Compound  Space group  Case  Theory  Remark  Cell spin magnetic moment [Bohr magnetons]  Largest atomic spin magnetic moment [Bohr magnetons]
LiRuF6  R-3  Ir substituting for Ru, 1 in 4  DFT (PBE)  -  11  2.084
tetragonal strontium hydride fluoride  I-4m2  Se replacing F, 1-in-8 doping, with +0.75% equibiaxial strain parallel to (001)  DFT (PBEsol)  -  1  0.319
monoclinic HfO6SnSr2  C2/m  neutral missing Sr atom, 30-atom simulation cell  r2SCAN+D3(BJ)-ATM  -  1.999  0.187
tetragonal HfO8TiZr2  I-4  La replacing Zr (4-fold site), on 1 of 8 sublattice sites  WC  doubtful: the moment doesn't fit the electron count, so bands are partly filled on this k-mesh  0.645  0.038